Calculations on a Si dangling bond (backed by two N and one O) near the interface of Si2N2O on Si(001) (3.4 Å into the amorphous Si2N2O from interface 2) with r²SCAN (remark: one site in one model; the same calculation in HSE06 missed its lab check) yield a defect effective U parameter centered on charge state 0 of -0.17 eV.